Computed values

| Formula | Space group | System | Method | Remark | Surface formation energy [J m-2] |
|---|---|---|---|---|---|
| hexagonal Al3Ca | No. 194 | (10-10) slab | r²SCAN | - | 0.7 |
| cubic CoNbSi | No. 216 | (111) slab, ISPIN = 1 | r²SCAN | may be polar | 2.6 |